formula	symmetry	system	theory	remark	result
amorphous InGaZnO4 with a low mass density of 5.24 g cm⁻³	-	O atom (bonded to 1 In, 1 Ga and 1 Zn at 1.80 to 2.10 Å), quenched, defect-free, sample ID 3	HSE06 on r2SCAN geometries	such values missed their lab check; a learned potential made the glass	quadrupole coupling C_Q of ¹⁷O 5.73 MHz
reactant complex of the gas-phase abstraction Rh(C2H4)2(acac) + CH3 → Rh(CH3C(O)CHC(CH2)O)(C2H4)2 + CH4	-	doublet; acac: acetylacetonate	ωB97X-D3(BJ)	-	entropy at 298 K and 1 bar relative to the separated reactants -145.6 J/(mol K); Rh-C distance (additional bond between the two reactants) 2.16 Å; Rh-C Mayer bond order (additional bond between the two reactants) 0.87; total Hirshfeld charge on the first reactant's atoms 0.16 e; net spin population on the first reactant's atoms 0.71
the gas-phase reaction [Zn(NH2)2]2 → 2 Zn(NH2)2	-	-	a collision-limit estimate on r2SCAN-D4//PBE0-D3(BJ)	not checked against measurements	log10 of an upper bound on the high-pressure rate constant in s⁻¹ (200 °C) 3.8; log10 of an upper bound on the high-pressure rate constant in s⁻¹ (300 °C) 6.5; log10 of an upper bound on the high-pressure rate constant in s⁻¹ (400 °C) 8.3
rutile TiO2	-	(001) film clamped to the lattice of MoO2, space group I-4, the ideal rutile cell's axes a ≤ b, single domain at 0 K and fixed strain	DFT (LDA)	the same calculation in r2SCAN+rVV10 missed its lab check; undoped rutile TiO2 comes out much too soft	permittivity between fields of ±1 MV/cm (normal to the film) 95.3; polarization induced by 1 MV/cm (normal to the film) 8.35 μC/cm²; energy density stored at 1 MV/cm (normal to the film) 4.18 J/cm³
bare (110)-oriented molybdenum surface	-	O atom (bonded to H and C, and to Mo of the surface; donating an H bond to O) of intact adsorbed acetylacetone (enol), θ = 0.89 nm⁻²	PBEsol ΔSCF on r2SCAN+rVV10 geometries	its lab check passed, but had no case like this	core-level O 1s binding energy (from the Fermi level, calibrated to one measured line) 532.83 eV
ZrO2:Er (Pca2₁, 6.25% cation-site substitution, 1.56% of O sites vacant for charge balance)	-	ε_biax = 0%, (111) film, one Zr30Er2O63 SQS, monodomain, axes: 1 long, 3 along P (P = 0 in fluorite)	DFT-r2SCAN	not checked against measurements	piezoelectric constant d33,f of a clamped film (along its normal) -1.84 pm/V
alpha-quartz SiO2	-	Ir dopant on a Si site (IrSi), total magnetic moment 2 μB for q = -1 and 1 μB for q = -2	DFT-HSE06	such values missed their lab check	emission width at 0 K (hole capture at charge -2) 0.55 eV
amorphous In-Zn oxide (In:Zn = 1:2)	-	O atom (bonded to 4 In at 2.11 to 2.27 Å), defect-free, quenched sample 2	r2SCAN with semicore states	such values missed their lab check; a learned potential made the glass	quadrupole coupling C_Q of ¹⁷O 2.32 MHz
diamond cubic Si	-	Y interstitial defect (Y(i)), total magnetic moment 2 μB for q = +1 and 3 μB for q = 0	DD-r2SCAN	the spin is unsure; from an extrapolated curve; such barriers missed their lab check, and real ones can be far lower	classical capture barrier from the configuration-coordinate curves (electron capture at charge +1) 0.24 eV
the reaction CH2* → CH* + H* on Mo/Si-terminated tetragonal MoSi2(110)	-	-	optB88-vdW//rev-vdW-DF2	not checked against measurements	reaction energy (each species adsorbed separately) -0.54 eV
amorphous indium gallium oxide with an atomic In:Ga ratio of 2:1	-	O atom (bonded to 2 In and 1 Ga; 3.77 Å from the defect) at interstitial H (charge +1; as a hydroxyl; nearest metals In at 2.5 Å, In at 2.6 Å, Ga at 2.6 Å, In at 2.6 Å and In at 2.7 Å)	HSE06 on r2SCAN geometries	such values missed their lab check; a learned potential made the glass	quadrupole coupling C_Q of ¹⁷O 6.69 MHz
Al3Sc	Pm-3m	He trapped at a vacancy of Al, He next to 8 Al and 4 Sc	DFT-r2SCAN	-	vibrational energy ħω of He in the fixed host (lowest of three modes) 39 meV; vibrational energy ħω of He in the fixed host (middle of three modes) 39 meV; vibrational energy ħω of He in the fixed host (highest of three modes) 50 meV
free-standing Hf0.5Zr0.5O2 slab (parent phase: polar orthorhombic Pca21, orientation: (101), cation layers: 8)	-	polar c axis, alternating Hf and Zr planes, under +1.5% biaxial strain, clean surfaces	r2SCAN+rVV10	not checked against measurements; includes the effect of the field from its faces' net charge; it may have no barrier to the lower form; only metastable	excess stress per face along the cell's 5.11 Å edge (positive if tensile) -3.93 N/m; excess stress per face perpendicular to the cell's 5.11 Å edge (positive if tensile) -0.48 N/m; magnitude of the shear excess stress per face along the cell's 5.11 Å edge 0.28 N/m
rearranged form of fluorinated β-Ga2O3(010), with terminal F and bridging F, after replacing 1.5 O per nm² by 2 F each	-	reaction O(surface) + F2(g) → 2 F(surface) + 1/2 O2(g), 1.37 nm² cell	r2SCAN+rVV10	not checked against measurements	mean reaction energy (from zero up to this coverage) -4.21 eV
AlH3(N(CH3)3) adsorbed on Ru(0001)	-	-	RPBE//rev-vdW-DF2	the same calculation in rev-vdW-DF2 missed its lab check	adsorption energy (negative if bound) -3.03 eV; formation energy (against Al(s), CH4(g), NH3(g) and H2(g)) 0.34 eV
wurtzite GaN	P63mc	Ge on Ga's site next to a vacancy of Ga, charge 0, spin 1, about C1 symmetry, nucleus: N with 3 Ga at 1.92 to 1.93 Å, with the most spin	DFT-HSE06	-	principal ¹⁴N hyperfine value (smallest in size) -0.87 MHz; principal ¹⁴N hyperfine value (middle in size) -1.03 MHz; principal ¹⁴N hyperfine value (largest in size) 56.8 MHz; core-polarization part of the isotropic ¹⁴N hyperfine coupling -19.6 MHz
SiH3SiH2SiH2 adsorbed on Ni/Si-terminated NiSi(111) precovered with 1.9 (Cp) per nm²	-	1.54 nm² cell	r2SCAN+rVV10//rev-vdW-DF2	the same calculation in rev-vdW-DF2 missed its lab check on clean surfaces; the clean surface's cell may differ in width	change in adsorption energy from the clean surface (positive if weaker) -0.01 eV
tin–mercury neutral-atom pair in isolation	-	lowest-energy state found, zero impact parameter, as a function of c.m. collision energy	scalar-relativistic r2SCAN	not checked against measurements	distance of closest approach (at 1 eV) 2.198 Å; distance of closest approach (at 3 eV) 2.041 Å; distance of closest approach (at 10 eV) 1.806 Å; distance of closest approach (at 30 eV) 1.562 Å; distance of closest approach (at 100 eV) 1.284 Å; distance of closest approach (at 300 eV) 1.026 Å
interstitial F at the coincidence interface of B20 CoSi(001) with O-terminated α-quartz SiO2(0001)	-	ground-state solute site, one solute per 1.54 nm² of interface, lattice-matched at 8:7 surface cells with a 0° twist, SiO2 strained by 2.9% and 1.8%	DFT-r2SCAN	an idealized interface, with no sites tried inside the SiO2; the partner has distorted; may not be fully relaxed; the host has moments that may be an artifact; the interface was relaxed in a higher electronic state	shortest F-Si distance from the solute 1.63 Å; Bader charge of the F solute -0.89 e; Hirshfeld magnetic moment of the F solute 0.01 μB; Voronoi volume of the F solute 16.1 Å³
gaseous Ta(NtBu)(NMe2)2	-	name: (tert-butylimido)bis(dimethylamido)tantalum	binary-encounter-Bethe (BEB) theory on Hartree-Fock orbitals with an ωB97M-V threshold	not checked against measurements; Hartree-Fock's electronic state may differ from DFT's	peak total electron-impact ionization cross section 33.1 Å²; electron energy at the peak of the ionization cross section 74 eV
the gas-phase dissociative ionization e⁻ + HfEtCl → HfEt⁺ (rearranged) + Cl + 2 e⁻	-	-	CCSD(T)//ωB97X-D3(BJ)	not checked against measurements; the spin-orbit correction may lower a closed shell slightly too much	thermochemical threshold energy at 0 K 11.68 eV
La3Pt3Bi4	I-43d	geometry optimized at the r²SCAN level	DFT-HSE06	without dispersion, so weakly bound layers or chains may lie too far apart	product ρλ of resistivity and mean free path (constant mean free path) 40.1 ×10⁻¹⁶ Ω m²
amorphous SiN:H network in which H makes up 20% of the atoms (Si44N62H26 cell)	-	reaction Si-N + H2 → Si-H + H-N of one molecule with one Si-N bond, attack on the Si of an SiN4 unit at one 1.88 Å bond chosen for a low saddle point, leaving N shared by 3 Si at 119° and 129° to that bond	PBE0-D3(BJ) on r2SCAN+rVV10 geometries	barely checked against measurements; the glass is a bond-switching model; probably about 0.2 eV too low, to judge by coupled cluster on molecules	activation barrier (from the molecule's lowest state beside the bond) 0.92 eV
TiNCl2* → TiCl2* + N* on TiN(100) (N/Ti-terminated)	-	-	r2SCAN+rVV10//rev-vdW-DF2	the same calculation in rev-vdW-DF2 missed its lab check	activation barrier from the adsorbed reactant 2.98 eV